First-principles data

We ran DFT (PBEsol) on I randomly substituted for Mo in molybdenum (Mo) in Im-3m, cubic (6.0 defects per 100 lattice sites) and found that its typical I–I nearest-neighbor distance is 3.38 Å, its typical d_NN(I→Mo) is 2.69 Å and its typical Mo–Mo nearest-neighbor distance is 2.66 Å.